Calculated properties

compound; symmetry; method; result
Sm2GeB2O8; Pbcn; r²SCAN; "mass density 6.13 g cm⁻³; energy above the convex hull of competing phases -14 meV atom⁻¹"
(1 0 1) SrPd2Zn2 surface; I4/mmm; r²SCAN; surface energy per unit area 1.05 J/m^2